Simulation summary

Formula & Symmetry & System & Functional & γ_surf [J/m²] \\
\hline
monoclinic Nb2PdSe6 & C2/m, monoclinic & (20-1) facet & DFT-r2SCAN & 0.05 \\